Computed values

formula; space group; system; theory; theoretical lowest direct bandgap [eV]
MoSeTe; No. 186; at 2 GPa; HSE06@PBE; 1.821